Task: estimate the r2SCAN+rVV10 result for LaCoGe in P4/nmm, tetragonal.
Answer: density ρ 7.28 g/cm³, decomposition energy ΔEd (compound minus competing phases) 38 meV atom⁻¹, E_coh 5.03 eV/atom and total DOS at the Fermi energy 0.41 per eV per atom

Task: estimate the r2SCAN result for AlSb-based alloy (GaSb fraction: 30%, dopant: Zn, doping level: 10^18.5/cm³, growth temp.: 520 °C, anion share: 0.5).
Answer: log₁₀ of the free-hole density nh in cm⁻³ 18.50 and supersaturation (μ − μ_sat) -0.627 eV

Q: What does DFT-PBE give for BaIrP in P213, cubic?
A: The density ρ is 8.61 g/cm³, the decomposition energy ΔEd (compound minus competing phases) is -158 meV atom⁻¹, the E_coh is 5.18 eV/atom and the total DOS at the Fermi energy is 0.31 per eV per atom.

Q: What does DFT-r2SCAN give for CsBi2F7 in Immm?
A: The formation energy from the elements is -2.70 eV/atom.

Q: What does r2SCAN+rVV10 give for Hf2N2Te in I4/mmm, tetragonal?
A: The formation energy from the elements is -1.59 eV/atom.

Q: What does DFT-r2SCAN give for NdThP3Se in P2/m, monoclinic (remark: 4f levels left out)?
A: The calculated VBM–CBM gap is 0.11 eV.

Task: estimate the DFT-PBE result for the (111) surface of PbO2 in Fm-3m.
Answer: vacuum work function 6.95 eV

Q: What does r2SCAN+rVV10 give for a (110)-oriented AcPtSn surface in I41md, tetragonal?
A: The E_surf is 1.06 J/m2.